[a learned potential (on structures that it relaxed and DFT didn't)] HfMn3 [P3m1], ion: Mn, by: vacancy, directions: 1: activation energy for manganese migration by the vacancy mechanism along the most favourable path, from a machine-learned interatomic potential = 0.69 eV